r2SCAN+rVV10 gives Ag₃CeBr₈ in #166 a band centre from the Fermi level (filled shells, Br 4p) of -2.42 eV. DFT (r2SCAN) predicts that Y8RhAu2 in C2/m has a net spin moment (with spin-orbit coupling) of 1.13 μB per formula unit.